With hybrid DFT (HSE06), we obtain for a BeCN₂(110) slab (space group I4̄2d, #122) (thickness t = 5.4 Å) an ionization energy of 7.40 eV.
With DFT (PBEsol), we obtain for the (100) surface of Li4CuNBr2 (space group Immm) (7.3 Å film) an ionization energy of 3.56 eV.
With DFT (r2SCAN), we obtain for a TlInF₃(100) slab (space group I4/mmm, #139) (thickness t = 6.5 Å) an ionization energy of 5.47 eV.
Calculations on a freestanding sheet of InGaSSe with DFT (PBEsol) yield an ionization energy of 5.86 eV.
Calculations on a MgIn₂Po₄(101) slab (space group I4̄2m, #121) (thickness t = 11.4 Å) with DFT (r2SCAN) yield an ionization energy of 5.12 eV.
Calculations on a Sn₅S₆(010) slab (space group C2/m, #12) (thickness t = 11.2 Å) with DFT (PBEsol) yield an ionization energy of 4.87 eV.
With DFT (PBEsol), we obtain for a Mg₂Cd₃S₃Se₂(112̄0) slab (space group R3m, #160) (thickness t = 4.1 Å) an ionization energy of 6.04 eV.
With hybrid DFT (HSE06), we obtain for the neutral Na vacancy in a sheet of Na₂PdCl₆ (sodium hexachloropalladate) (36 atoms/cell) (remark: doubtful) an ionization energy of 8.46 eV.
With HISS, we obtain for a LiBeN(001) slab (space group P2₁/c, #14) (thickness t = 4.7 Å) an ionization energy of 5.95 eV.
Calculations on a Ca₅MnP₄(010) slab (space group Cm, #8) (thickness t = 4.0 Å) with DFT (r2SCAN) (remark: not the ground state) yield an ionization energy of 3.36 eV.
With hybrid DFT (HSE06), we obtain for an InGa₄P₅(100) slab (space group I4̄m2, #119) (thickness t = 5.9 Å) an ionization energy of 5.66 eV.
With WC, we obtain for a Rb₂PdH₄(100) slab (space group P4₂/mnm, #136) (thickness t = 14.5 Å) an ionization energy of 4.36 eV.